Computed values

clean Ru(0001), C atom (bonded to 3 H and C; C-C 1.51 Å) of intact adsorbed (3-aminopropyl)triethoxysilane, at a coverage of 0.63/nm² by r2SCAN ΔSCF on r2SCAN+rVV10 geometries (remark: not checked against measurements; a charge-transfer final state, so the main line may lie higher) -> core-level C 1s binding-energy shift (relative to C bonded to 3 H and C in gaseous APTES, after adding the adsorbate-free surface's work function) 1.39 eV, final-state (screening) part of the C 1s shift (relative to C bonded to 3 H and C in gaseous APTES, after adding the adsorbate-free surface's work function) -0.96 eV